Σ29 (520)[001] symmetric tilt grain boundary in CsCl-type RuAl by PBEsol + Landauer transport (remark: the same calculation in r2SCAN missed its lab check on pure metals' clean boundaries; a lower structure may exist; its magnetic state is unsure) -> spin-up resistance-area product 4.27 fΩ m², RA of the spin-down channel alone 4.27 fΩ m²
Co at the symmetric (20-21)[1-210] tilt GB in Ru (hcp), replacing Ru, 4.18 solute atoms per nm² by r²SCAN + Landauer transport (remark: this method missed its lab check on pure metals' clean boundaries; what a magnetic solute adds depends strongly on the functional; the functionals differ on the solute's moment; may not be converged) -> spin-up resistance-area product 1.48 fΩ m², RA of the spin-down channel alone 1.02 fΩ m²
cobalt at a Σ5 coincidence-site-lattice symmetric tilt boundary in fcc Cu, (310) plane and [001] tilt axis, replacing Cu, 2.47 solute atoms per nm² by LDA + Landauer transport (remark: the same calculation in r2SCAN missed its lab check on pure metals' clean boundaries; the functionals differ widely on the added resistance; what a magnetic solute adds depends strongly on the functional; may not be converged) -> spin-up resistance-area product 0.333 fΩ m², RA of the spin-down channel alone 1.14 fΩ m²
NiAl (CsCl structure) Σ3 (112)[1-10] STGB containing Co substituted for Ni, with 1.24 solute atoms per square nanometre by LDA + Landauer transport (remark: the same calculation in r2SCAN missed its lab check on pure metals' clean boundaries; the solute hardly binds there; the solute's site lies off the boundary plane; the functionals differ widely on the added resistance; what a magnetic solute adds depends strongly on the functional; the functionals differ on the solute's moment; may not be converged; its magnetic state is unsure) -> spin-up resistance-area product 0.619 fΩ m², RA of the spin-down channel alone 0.619 fΩ m²
manganese at a Σ5 coincidence-site-lattice symmetric tilt boundary in fcc Ir, (210) plane and [001] tilt axis, replacing Ir, 6.05 solute atoms per nm² by LDA + Landauer transport (remark: the same calculation in r2SCAN missed its lab check on pure metals' clean boundaries; what a magnetic solute adds depends strongly on the functional; may not be converged) -> spin-up resistance-area product 1.33 fΩ m², RA of the spin-down channel alone 1.56 fΩ m²
Mn at the Σ5 (001) twist grain boundary in fcc Rh, substituting for Rh, 2.77 solute atoms per nm² by LDA + Landauer transport (remark: the same calculation in r2SCAN missed its lab check on pure metals' clean boundaries; what a magnetic solute adds depends strongly on the functional; may not be converged) -> spin-up resistance-area product 0.933 fΩ m², RA of the spin-down channel alone 1.07 fΩ m²
Σ3 (112) twin boundary in B20 CoSi by PBEsol + Landauer transport (remark: the same calculation in r2SCAN missed its lab check on pure metals' clean boundaries; sensitive to the cell, as the crystal has few channels; its magnetic state is unsure) -> spin-up resistance-area product 41.5 fΩ m², RA of the spin-down channel alone 41.5 fΩ m²
(31-41) twin boundary of HCP Ti by PBEsol + Landauer transport (remark: the same calculation in r2SCAN missed its lab check; may depend on the cell's size; its magnetic state is unsure) -> spin-up resistance-area product 5.42 fΩ m², RA of the spin-down channel alone 5.42 fΩ m²
Mn substituting for Al at the (211) twin boundary in θ-CuAl2, with 2.71 solute atoms per square nanometre by LDA + Landauer transport (remark: the same calculation in r2SCAN missed its lab check on pure metals' clean boundaries; may include another fault beside the boundary; what a magnetic solute adds depends strongly on the functional; may not be converged) -> spin-up resistance-area product 2.35 fΩ m², RA of the spin-down channel alone 2.04 fΩ m²